{"formula": "NaIrO3", "sg": "Cmcm, #63", "case": "(011) surface", "xc": "r2SCAN+rVV10", "electron work function [eV]": 5.55}
{"formula": "ZrCoCu", "sg": "Imma, #74", "case": "(010) surface", "xc": "r2SCAN", "electron work function [eV]": 4.15}
{"formula": "SnTe5", "sg": "P-3m1, #164", "case": "(10-10) surface", "xc": "r2SCAN+rVV10", "electron work function [eV]": 4.62}
{"formula": "PuTe3", "sg": "Cmcm, #63", "case": "(010) surface", "xc": "r2SCAN+rVV10", "electron work function [eV]": 5.04}
{"formula": "In5Bi2Te", "sg": "I4/mcm", "case": "(100) surface", "xc": "r2SCAN+rVV10", "electron work function [eV]": 4.30}
{"formula": "VCrGeC", "sg": "P-3m1, #164", "case": "(10-10) surface, spin-paired calculation", "xc": "PBEsol", "electron work function [eV]": 4.24}
{"formula": "ThCr2Si2-type SrPd2Sb2", "case": "(102) surface", "xc": "r2SCAN+rVV10", "electron work function [eV]": 3.65}
{"formula": "Pd5AlP", "sg": "P4/mmm, #123", "case": "(112) surface", "xc": "r2SCAN", "electron work function [eV]": 4.82}
{"formula": "Sc6Cu2O", "sg": "P21/c", "case": "(110) surface", "xc": "r2SCAN", "electron work function [eV]": 3.22}
{"formula": "Cu2BeGeTe4", "sg": "I-4, #82", "case": "(110) surface", "xc": "r2SCAN+rVV10", "electron work function [eV]": 5.20}
{"formula": "ErFeRu", "sg": "Imma", "case": "(110) surface", "xc": "r2SCAN+rVV10", "electron work function [eV]": 3.60}
{"formula": "PdAu2Te6", "sg": "P-31m, #162", "case": "(10-11) surface", "xc": "r2SCAN+rVV10", "electron work function [eV]": 5.00}
{"formula": "Heusler ScPd2Sn", "sg": "Fm-3m", "case": "(110) surface", "xc": "r2SCAN", "electron work function [eV]": 4.00}
{"formula": "WNi6Zn", "sg": "Cmmm, #65", "case": "(001) surface", "xc": "r2SCAN", "electron work function [eV]": 4.57}
{"formula": "Nb3B2", "sg": "P4/mbm, #127", "case": "(310) surface", "xc": "r2SCAN", "electron work function [eV]": 4.10, "experimental value": "Nb3B2 (P4/mbm): work function = 3.37 eV (298 K)"}
{"formula": "Nd3Ni6Ga2", "sg": "Im-3m", "case": "(111) surface, no spin", "xc": "r2SCAN", "electron work function [eV]": 3.38}
{"formula": "Ni3Pt7", "sg": "C2/m, #12", "case": "(510) surface", "xc": "r2SCAN", "electron work function [eV]": 5.29}
{"formula": "α-NbPt3", "case": "(001) surface", "xc": "r2SCAN+rVV10", "electron work function [eV]": 5.33}
{"formula": "NiGeSb", "sg": "P2_1/c, #14", "case": "(010) surface, spin-paired calculation", "xc": "r2SCAN", "electron work function [eV]": 4.60}
{"formula": "Ti6ZnSb", "sg": "Pm-3, #200", "case": "(211) surface", "xc": "r2SCAN", "electron work function [eV]": 3.64}
{"formula": "ThTaGe2", "sg": "Pnma, #62", "case": "(010) surface", "xc": "r2SCAN+rVV10", "electron work function [eV]": 3.58}
{"formula": "Sc2N", "sg": "R-3m", "case": "(0001) surface", "xc": "r2SCAN", "electron work function [eV]": 4.30}
{"formula": "YZr2N3", "sg": "I4/mmm, #139", "case": "(112) surface", "xc": "PBEsol", "electron work function [eV]": 2.08}
{"formula": "Ti5In2", "sg": "C2/m, #12", "case": "(31-1) surface", "xc": "r2SCAN", "electron work function [eV]": 4.31}